Calculated properties

Within LAK on r²SCAN geometries, an In atom (bonded to 6 O; 2.61 Å from the defect) at interstitial H (charge +1; as a hydroxyl; nearest metals Zn at 2.6 Å, In at 2.6 Å, In at 2.8 Å, Zn at 2.8 Å and Ga at 3.0 Å) in amorphous 1:1:2 indium-gallium-zinc oxide (remark: such values missed their lab check, which had only other elements; a learned potential made the glass) is found to have a quadrupole coupling C_Q of ¹¹⁵In of 124 MHz.

a single Mo adatom on two layers of pseudomorphic Ag on W(110) was studied in r²SCAN+rVV10 (remark: a lower site may have been missed; the added element's arrangement is assumed), where its energy change on exchange with a surface atom equals -0.521 eV.

the gas-phase reaction AlMe → Al + Me was studied in r²SCAN-D4//PBE0-D3(BJ) (remark: not checked against measurements), where its bond dissociation enthalpy at 298 K equals 278.1 kJ/mol.

Within r²SCAN+rVV10, RuCp2 adsorbed on amorphous InGaZnO4 with 6.9 OH per nm² (coverage 0.86 per nm², intact) (remark: one small patch, and a learned potential made the glass; the surface is metastable, as it has a lower form) is found to have a deformation energy of the surface of 0.12 eV, a deformation energy of the adsorbate of 0.03 eV, an interaction energy of the deformed adsorbate and surface of -1.13 eV and a nonlocal dispersion term of the adsorption energy of -0.51 eV.

Within DFT (PBEsol), wurtzite GaN with 25% Ca and 12.5% Ta on the cation sublattice (stress-free, one quasi-random Ga30Ca12Ta6N48 cell, uniform polarization reversal through the layered hexagonal structure) (remark: the same calculation in r2SCAN+rVV10 missed its lab check; real films switch at far lower fields) is found to have an intrinsic coercive field from the path's steepest slope (forward) of 19.6 MV/cm and an intrinsic coercive field from the path's steepest slope (backward) of 19.8 MV/cm.

the Si–O bond-breaking step in the wet etching of SiO2 (modeled by the Si(OH)3-OSiH3 cluster) by aqueous HF with acetic acid (3 further explicit waters, etchant at 1 mol/L, its parts already together, associative path) was studied in ωB97M-V/SMD//B3LYP-D4 (remark: this method missed its lab check; a structure keeps a stray imaginary mode), where its Gibbs energy of the second intermediate relative to the separated reactants (adduct, 25 °C) equals 15.5 kJ/mol.

Within r²SCAN+rVV10, one Sb atom on free-standing monolayer 1H-MoSe2 with one Mo vacancy (where it lands, in a periodic sheet of 80 atoms) is found to have a highest filled level relative to the vacuum (on the atom's side) of -4.97 eV and a lowest empty level relative to the vacuum (on the atom's side) of -4.45 eV.

the aqueous cleavage of the Si-C bond of SiF-CH2 at a corner of the cage Si4(CH2)6, whose other corners bear H (a cluster model of SiC) by F⁻ (3 further explicit waters, etchant at 1 mol/L, associative path) was studied in r²SCAN-D4/SMD//B3LYP-D4 (remark: this method missed its lab check; the change with temperature is unreliable), where its log10 of the Eyring rate per bond in s⁻¹ (80 °C, 1 mol/L of etchant) equals -11.6.

CCC adsorbed on Mo(321) was studied in r²SCAN+rVV10//rev-vdW-DF2 (remark: the same calculation in rev-vdW-DF2 missed its lab check), where its formation energy (against CH4(g) and H2(g)) equals 3.48 eV.

The reaction O-H* + ZrCl4 → O-ZrCl3* + HCl on amorphous SiO2 with 4.1 OH per nm² (1.45 nm² cell) was studied in r²SCAN+rVV10 (remark: one patch of a glass that a learned potential made; the slab has a lower form), where its Bader charge of the reacting O atom at the transition state equals -1.49 e, its Bader charge of the reacting H atom at the transition state equals 0.47 e, its Bader charge of the reacting Zr atom at the transition state equals 2.50 e and its Bader charge of the reacting Cl atom at the transition state equals -0.52 e.

The mean line of the regular O atoms inside the amorphous SiO2 in a stack of (001)-oriented monoclinic HfO2 on amorphous SiO2 was studied in PBEsol ΔSCF on HSE06 geometries (remark: one small model of the interface; includes this model's interface dipole), where its core-level O 1s binding energy (from the valence band maximum of monoclinic HfO2, calibrated to one measured line) equals 530.33 eV.

Within PBEsol on rescaled RPBE geometries, an O interstitial (O_i) in Ni (space group Fm-3m) (ferromagnetic, under 1 bar each of H2O and H2, if no compound forms) (remark: the same calculation in RPBE missed its lab check on heats of solution) is found to have a log10 of the solubility in O atoms per host atom (100 °C) of -41.5, a log10 of the solubility in O atoms per host atom (400 °C) of -23.9 and a log10 of the solubility in O atoms per host atom (800 °C) of -15.6.

Within r²SCAN + T-matrix and Boltzmann transport, a Li substitutional on Si (LiSi) in beta-SiC (neutral, 3 unpaired electrons, 1e20 defects/cm³) (remark: this method missed its lab check; leaves out scattering by the defect's spin or reorientation; may not be converged in the phonon mesh; the change in the bonds probably reaches beyond the atoms calculated) is found to have a reduction of the lattice thermal conductivity at 300 K of 54 % and an added thermal resistivity at 300 K of 2.3 m K/kW.

Within r2SCAN meta-GGA, a vacancy of Ge next to interstitial F in diamond-cubic Ge (space group Fd-3m) (net spin 0 μB at charge +1 and 1 μB at charge 0) (remark: one charge would lose its carrier to a band; such barriers missed their lab check, and real ones can be far lower) is found to have a classical capture barrier from the configuration-coordinate curves (hole capture at charge 0) of 0.10 eV and a Marcus capture barrier (hole capture at charge 0) of 0.10 eV.

A Zn atom (neighbours O at 1.97, 2.00, 2.01 and 2.05 Å; H at 1.78 Å; nearest metal Zn at 2.62 Å; 1.78 Å from the defect) at interstitial H (charge 0; as H on metal; nearest metals Zn at 1.8 Å, Zn at 1.8 Å, Zn at 2.0 Å, Zn at 2.6 Å and Ga at 2.8 Å) in amorphous ternary oxide containing gallium and zinc in a mole ratio of 1 to 2 was studied in HSE06 on r²SCAN geometries (remark: a learned potential made the glass; the structure isn't a minimum in HSE06; the isotropic part lacks core polarization; this form is never the stable one in HSE06), where its isotropic ⁶⁷Zn hyperfine coupling equals -57.5 MHz, its principal ⁶⁷Zn hyperfine value (smallest in size) equals -46.8 MHz, its principal ⁶⁷Zn hyperfine value (middle in size) equals -53.6 MHz and its principal ⁶⁷Zn hyperfine value (largest in size) equals -72.1 MHz.

Within LAK on r²SCAN geometries, a Ga atom (bonded to 4 O; to 5 O without the defect; 2.65 Å from the defect) at an O vacancy holding one H (charge -1; as H on metal; the missing O was bonded to 3 In and 1 Ga; nearest metals Ga at 1.7 Å, In at 1.8 Å, In at 2.5 Å, Ga at 3.6 Å and Ga at 3.7 Å) in amorphous ternary oxide containing indium and gallium in a mole ratio of 1 to 1 (remark: such values missed their lab check; a learned potential made the glass; metals trap two of the electrons, and in HSE06 such forms are almost never as stable as charge +1) is found to have a quadrupole coupling C_Q of ⁷¹Ga of 26.7 MHz.

Within transition-state theory with Eckart tunneling on r²SCAN-D4//ωB97X-D3(BJ), the gas-phase reaction Si(CH3)2(N(CH3)2)2 + Si(OH)(OSiH3)3 → Si(OH)(CH3)2(N(CH3)2) + Si(OSiH3)3(N(CH3)2) (second reactant: a molecular model of a lone silanol; surface modeled: silica) (remark: not checked against measurements) is found to have a log10 of the rate constant in cm³ molecule⁻¹ s⁻¹ (100 °C, high-pressure limit) of -31.0, a log10 of the rate constant in cm³ molecule⁻¹ s⁻¹ (200 °C, high-pressure limit) of -28.6, a log10 of the rate constant in cm³ molecule⁻¹ s⁻¹ (300 °C, high-pressure limit) of -26.9 and a log10 of the rate constant in cm³ molecule⁻¹ s⁻¹ (400 °C, high-pressure limit) of -25.6.

Within transition-state theory on rev-vdW-DF2 on r²SCAN+rVV10 geometries, one Ne atom on ML h-BN (freestanding, no defects) (remark: not checked against measurements; bonds of the sheet break open; rough, by a factor of ten or more; no tunnelling) is found to have a log10 of the rate of crossing the barrier through the sheet in s⁻¹ (per opening, from the gas at 1 bar, 25 °C) of -191.5 and a log10 of the rate of crossing the barrier through the sheet in s⁻¹ (per opening, from the gas at 1 bar, 400 °C) of -81.5.

Rh(111) with Ru in a quarter of its top layer was studied in DFT (PBEsol) (remark: the added element's arrangement is assumed), where its work function equals 5.29 eV.

Within rev-vdW-DF2, Ir/InP(110) (single adatom, bare surface) (remark: the same calculation in r2SCAN+rVV10 missed its lab check on barriers; the adatom is metastable, as it's lower once it enters or rearranges the surface; it may sink or react before it hops; it lies within the top layers, so is no ordinary adatom) is found to have a hopping diffusion barrier in the easiest direction of 1.677 eV and a hopping diffusion barrier in the second easiest direction of 1.815 eV.

Within r²SCAN+rVV10, wurtzite-structure GaN with 8.33% of its cation sites occupied by B ((0001) film at -1% biaxial strain, one quasi-random Ga44B4N48 cell, uniform polarization reversal through the layered hexagonal structure) is found to have a spontaneous polarization (half the charge switched along c) of 142.2 μC/cm², a mean travel of the anions relative to the cations of 1.283 Å and an effective charge of an anion over its travel of -2.94 e.

Within r2SCAN meta-GGA, C_i at the (101) twin boundary in NiSi (MnP structure) (0.99 solute atoms per nm²) (remark: not checked against measurements; a lower structure may exist) is found to have a segregation energy from the same sort of site in bulk NiSi (negative if bound) (most stable site) of -1.35 eV.

Within transition-state theory on optB88-vdW//r²SCAN+rVV10, the reaction C4H12NSi* + H2 → C4H13NSi + H* at a full inhibitor layer of bis(dimethylamino)dimethylsilane (bound by SiMe2(NMe2)2 + H* → SiC4H12N* + C2H7N; 1.7 per nm²) on amorphous HfO2 with 6.7 OH per nm² (1.19 nm² cell, gas at 10 Pa) (remark: r2SCAN+rVV10 missed its lab check on layers' densities and losses; from a constrained structure, not a true saddle; one patch of a glass that a learned potential made; with estimated vibrations) is found to have a log10 of the net rate per site in s⁻¹, ignoring competing reactions (150 °C) of -29.8, a log10 of the net rate per site in s⁻¹, ignoring competing reactions (250 °C) of -23.7, a log10 of the net rate per site in s⁻¹, ignoring competing reactions (350 °C) of -19.6 and a log10 of the net rate per site in s⁻¹, ignoring competing reactions (450 °C) of -16.7.

Within DFT-LDA, monoclinic (P21/c) Hf0.5Zr0.5O2 with Gd on 6.25% of the cation sites, Ge on 3.12% of the cation sites and compensating vacancies on 1.56% of the O sites (stress-free, one quasi-random Zr15Hf14Gd2GeO63 cell) (remark: not checked against measurements; 4f levels left out) is found to have a computed band gap (counting any defect levels) of 3.57 eV.